Within GGA-PBEsol, Nb3VO8 in Cmmm, #65 (-1% [010] uniaxial strain) (remark: not the ground state; doubtful: the result may have an error that comes from the set-up or the analysis) is found to have a largest on-site spin moment of 1.439 μB.

Within GFN1-xTB (tight binding), B2NAs in P-6m2 (remark: doubtful: it relaxed to a cell whose proportions differ from the given one's by over 8%) is found to have a V/N of 12.3 Å³ per atom.